First-principles data

r2SCAN gives Fe replacing Si at the 90° Lomer dislocation in cubic Si (silicon) (space group Fd-3m) (Burgers vector 1/2⟨110⟩, line along ⟨110⟩, glide plane (001), core structure: 5/7 ring, one defect per 15.4 Å of line) (remark: this method missed its lab check; the crystal between the cell's cores is strongly sheared) a binding energy to the dislocation (positive if they attract, charge -1) of 0.86 eV and a binding energy to the dislocation (positive if they attract, charge 0) of 0.92 eV.
HSE06 on r2SCAN geometries predicts that C substituting for As at the Ga core of the Lomer edge dislocation in cubic GaAs (gallium arsenide) (space group F-43m) (Burgers vector 1/2⟨110⟩, line along ⟨110⟩, glide plane (001), core structure: 5/7 ring, one defect per 16.0 Å of line) (remark: the same calculation in r2SCAN missed its lab check in Si; includes the potential of a charged line, which depends on the cell; the crystal between the cell's cores is strongly sheared) has a binding energy to the dislocation (positive if they attract, Fermi level 0.28 eV above the valence band) of 0.99 eV and a binding energy to the dislocation (positive if they attract, Fermi level 0.69 eV above the valence band) of 0.42 eV.